Computed values

At the rVV10 level, Al2IBr [C2/m] (remark: doubtful: the gap is so narrow that the bands may be inverted) shows an effective mass of electrons of 0.48 m₀.

At the vdW-DF3-opt1 level, SiC [Imm2] (+3% biaxial strain in the (001) plane, other dimensions held) shows a calculated Eg of 0.32 eV. In the lab, unstrained SiC (α (hexagonal), P63mc) shows a band gap of 2.9 eV.